Task: estimate the PW91 result for Hf2O6Sn (space group No. 164).
Answer: calculated lowest direct bandgap 3.185 eV

Q: What does PBE give for O8Si2SnTi (space group No. 71)?
A: The a is 5.767 Å, the b is 6.332 Å, the c is 6.436 Å, the volumetric mass density is 4.956 g cm⁻³ and the mean nearest-neighbour distance is 1.848 Å.

Task: estimate the LDA result for H4Mg3O5 (space group No. 164).
Answer: volume per atom 7.7 Å³/atom

Q: What does PET-OMat-S (machine-learned potential) give for Co3Ga2Mn3N2 (space group No. 47) (ε_biax = -1% in the (100) plane)?
A: The volume per atom is 10.5 Å³/atom.